{"formula": "bare (111)-oriented rhodium surface", "case": "surface Rh atom (bonded to 9 Rh, and to O of the adsorbate; 0.1 Å above the adsorbate-free surface's top heavy atom; one of 2 alike) beside the adsorbed product of the step MoO2Cl2 → MoO2Cl* + Cl*, coverage 1.01 per nm²", "xc": "r2SCAN ΔSCF on r2SCAN+rVV10 geometries", "remark": "its lab check passed, but had no case like this; the product may have lower forms", "Rh 3d5/2 core-level binding energy relative to E_F (calibrated against one experimental peak) [eV]": 307.08, "Rh 3d5/2 BE shift from the substrate signal [eV]": -0.14, "Rh 3d5/2 XPS shift due to initial-state effects, measured from the substrate's own peak [eV]": -0.21, "final-state (screening) contribution to the Rh 3d5/2 binding energy shift from the substrate line [eV]": 0.07}